First-principles data

Calculations on ScBiO2Se (space group Cmcm) with PBEsol (remark: doubtful: the cell and its end members may not have kept one structure) yield an enthalpy of mixing ΔH_mix from the I4/mmm end members Bi2O2Se and Sc2O2Se of 39.38 meV per atom.
Calculations on Sc3BiO4Se2 (space group Amm2) with SevenNet-0 (machine-learned potential) (remark: doubtful: the cell and its end members may not have kept one structure) yield an enthalpy of mixing ΔH_mix from the I4/mmm end members Bi2O2Se and Sc2O2Se of 10.02 meV per atom.